1. Au₃Sc₄Ge [R-3m], (10-10) surface plane, film 4.1 angstroms in thickness: HSE06 hybrid DFT density of states within about 0.2 eV of the Fermi energy 0.564 states/eV per atom
2. Mg4Ag5Bi [P4/mmm], (110) surface, 9.5 Å film: HISS density of states within about 0.2 eV of the Fermi energy 0.272 states/eV per atom
3. CuNiRu [Imm2], (010) surface plane, film 9.0 angstroms in thickness: optB86b-vdW density of states within about 0.2 eV of the Fermi energy 1.425 states/eV per atom, spin polarisation in the vicinity of the Fermi level -14.87 %, maximum spin magnetic moment on a single atom 0.621 μB
4. BiRh₆Mg₅, thin (010)-oriented layer, parent-cubic {110} orientation, with a thickness of about 13 Å: DFT (PBEsol) density of states within about 0.2 eV of the Fermi energy 0.462 states/eV per atom
5. In₂Ir, thin (110)-oriented layer, t ≈ 9 Å, outermost In atoms replaced with Zn: HSE06 hybrid DFT (remark: doubtful) density of states within about 0.2 eV of the Fermi energy 0.400 states/eV per atom
6. Al₈CuRh₂ [C2/m], (010) surface plane, film 20.4 angstroms in thickness: r2SCAN meta-GGA density of states within about 0.2 eV of the Fermi energy 0.321 states/eV per atom
7. Cu₂Mg₂Ca, thin (010)-oriented layer, slab thickness of about 9 Å, surface indexed in the ordered cell: DFT-LDA (remark: doubtful) density of states within about 0.2 eV of the Fermi energy 0.511 states/eV per atom
8. GaTi₂Ge₃ [Amm2], (110) surface plane, film 7.7 angstroms in thickness: DFT (PBEsol) density of states within about 0.2 eV of the Fermi energy 0.561 states/eV per atom
9. RhCu5 [Cmmm]: HISS density of states within about 0.2 eV of the Fermi energy 0.241 states/eV per atom
10. ZrSc₃ [P4/mmm], (110) surface plane, film 4.5 angstroms in thickness: r2SCAN+SOC density of states within about 0.2 eV of the Fermi energy 1.886 states/eV per atom
11. AlTa [P6₃/mmc]: r2SCAN meta-GGA density of states within about 0.2 eV of the Fermi energy 0.427 states/eV per atom, Fermi velocity averaged over the Fermi surface 6.305 10⁵ m/s
12. PdLaSi [P6₃/mmc], (11-20) surface plane, film 6.3 angstroms in thickness: r2SCAN+rVV10+SOC density of states within about 0.2 eV of the Fermi energy 0.978 states/eV per atom
13. Al₄Ni₂RhIr [P4/mmm], (110) surface plane, film 4.1 angstroms in thickness: DFT-LDA (remark: doubtful) density of states within about 0.2 eV of the Fermi energy 0.507 states/eV per atom
14. Al₂Zr₆P [P-62m], (10-10) surface plane, film 19.5 angstroms in thickness: DFT (PBEsol) density of states within about 0.2 eV of the Fermi energy 0.903 states/eV per atom
15. Zn₄RuLa₂ [P4/nmm], (100) surface plane, film 10.6 angstroms in thickness: DFT (PBEsol) density of states within about 0.2 eV of the Fermi energy 0.560 states/eV per atom
16. IrRhZnSi [F-43m], (110) surface, 10.4 Å film: HSE06 hybrid DFT density of states within about 0.2 eV of the Fermi energy 0.290 states/eV per atom
17. Mo₄WNb [Cmm2], (100) surface plane, film 9.5 angstroms in thickness: HISS density of states within about 0.2 eV of the Fermi energy 0.597 states/eV per atom
18. PtIr₃ [R-3m], (11-20) surface plane, film 8.2 angstroms in thickness: r2SCAN meta-GGA density of states within about 0.2 eV of the Fermi energy 1.182 states/eV per atom
19. AlB2-type MgB2 [P6/mmm], (10-11) surface, 6.3 Å film: rMS-RPBEl density of states within about 0.2 eV of the Fermi energy 0.351 states/eV per atom
20. AlRuMnTi [F-43m], (110) surface plane, film 8.4 angstroms in thickness: WC density of states within about 0.2 eV of the Fermi energy 0.856 states/eV per atom, spin polarisation in the vicinity of the Fermi level -36.96 %, maximum spin magnetic moment on a single atom 3.281 μB
21. In₈Se, thin (100)-oriented layer, t ≈ 11 Å, outermost In atoms replaced with Al: r2SCAN meta-GGA (remark: doubtful) density of states within about 0.2 eV of the Fermi energy 0.339 states/eV per atom
22. Zn₂Ca₃Ge₄ [C2/m], (010) surface plane, film 4.2 angstroms in thickness: HISS density of states within about 0.2 eV of the Fermi energy 0.243 states/eV per atom
23. CuIr₂Ta [I4/mmm], (100) surface plane, film 7.9 angstroms in thickness: mBEEF (remark: doubtful) density of states within about 0.2 eV of the Fermi energy 0.731 states/eV per atom
24. Pt₅Co [Cmmm], (100) surface plane, film 7.7 angstroms in thickness: r2SCAN meta-GGA density of states within about 0.2 eV of the Fermi energy 1.008 states/eV per atom, spin polarisation in the vicinity of the Fermi level -8.10 %, maximum spin magnetic moment on a single atom 2.350 μB
25. In₄AsSb₃ [C2/m], (010) surface plane, film 8.3 angstroms in thickness: DFT (PBEsol) density of states within about 0.2 eV of the Fermi energy 0.536 states/eV per atom
26. Ru₂BaAs₂, thin (101)-oriented layer, thickness: approx. 8 Å, indexing: ordered cell, substitution: Bi for outermost As: DFT-LDA density of states within about 0.2 eV of the Fermi energy 0.971 states/eV per atom
27. CrNbSi [P-62m], (10-10) surface plane, film 11.4 angstroms in thickness: HSEsol density of states within about 0.2 eV of the Fermi energy 0.289 states/eV per atom, spin polarisation in the vicinity of the Fermi level -39.86 %, maximum spin magnetic moment on a single atom 2.908 μB
28. Ta4NbIr5 [P4/mmm], (101) surface, 11.3 Å film: rev-vdW-DF2 density of states within about 0.2 eV of the Fermi energy 0.768 states/eV per atom
29. FeSr₂BaO₅, thin (010)-oriented layer, slab thickness of about 12 Å, surface indexed in the ordered cell: DFT (PBEsol) (remark: doubtful) density of states within about 0.2 eV of the Fermi energy 0.171 states/eV per atom, spin polarisation in the vicinity of the Fermi level -52.31 %
30. Pt₄Ta₃, thin (110)-oriented layer, ~7 Å thick: HSE06 hybrid DFT density of states within about 0.2 eV of the Fermi energy 0.468 states/eV per atom
31. PtCuCaGe₂ [I-4m2], (100) surface plane, film 8.4 angstroms in thickness: rev-vdW-DF2 density of states within about 0.2 eV of the Fermi energy 0.476 states/eV per atom
32. VTaGe [Pnma], (010) surface plane, film 3.4 angstroms in thickness: DFT (PBEsol) density of states within about 0.2 eV of the Fermi energy 0.907 states/eV per atom